Calculations on PdIr₂RhLa₆ in R3 with r²SCAN yield a CIE L* of 72, an a* of -1, a b* value of -1 and a C* of 1.